{"formula": "4H-SiC", "sg": "P63mc", "case": "started as P63mc (form 1)", "xc": "SevenNet-l3i5 (machine-learned potential)", "structural energy difference relative to the R3m form [meV per atom]": 0.93}
{"formula": "2H-NbS₂", "sg": "No. 194", "xc": "rMS-RPBEl", "remark": "doubtful: it includes the strain energy of another functional's geometry", "structural energy difference relative to the R3m form [meV per atom]": -20.47}
{"formula": "2H-GeC", "xc": "GFN1-xTB (tight binding)", "structural energy difference relative to the R3m form [meV per atom]": 5.81}
{"formula": "metacinnabar (HgS)", "xc": "PET-OMAD-S (machine-learned potential)", "structural energy difference relative to the R3m form [meV per atom]": 0.93}